First-principles data

| Formula | Symmetry | Method | Hole mass (in the ab plane) [m_e] | Hole mass (along c) [m_e] |
|---|---|---|---|---|
| TlAc2PaS6 | R3 | r2SCAN+rVV10 | 1.3 | 5.7 |